Formula	Space group	lab value	Functional	Computed bandgap energy [eV]
SrBaSF2	P4/nmm	-	HSE06	4.34
PbAgSF	Cmme	-	HSE06	1.77
SnInCsCl6	P2_1/c	-	HSEsol	4.48
BaThO3	Imma	-	r2SCAN	4.25
RaCa2Bi2	P-3m1	-	HSE06	1.57
Ga2V3	P4/mbm	-	PBE	0.00
PbHgNa2	Cmcm	-	r2SCAN	0.00
BiF3	Fm-3m	-	r2SCAN	4.80
SnZnThO	P4/nmm	-	r2SCAN	0.00
lithium alanate	C222_1	-	HSE06	6.50
ReRuCl6	R3	-	r2SCAN+rVV10	0.94
TaAgCl6	R-3	-	HSE06	3.07
barium hexachloroplatinate(IV)	R-3	-	r2SCAN	2.04
CuAs2F7	Cm	-	HSE06	3.87
rock-salt RbBr	Fm-3m	band gap = 7.4 eV (rocksalt)	an optimally tuned hybrid with spin-orbit coupling	7.69
Be3Na4Si3As2	Pmm2	-	HSE06	0.34